Within DFT-HSE06, NbMn₂Ga (Fm-3m) (↑↓↑↓ spin stacking of (110) planes) is found to have a D(E) averaged from about 0.4 eV below to about 0.4 eV above EF of 0.374 states/eV per atom, a largest atomic spin magnetic moment of 3.886 μ_B and a total energy relative to the ferromagnetically initialized calculation of 284.9 meV per Mn atom.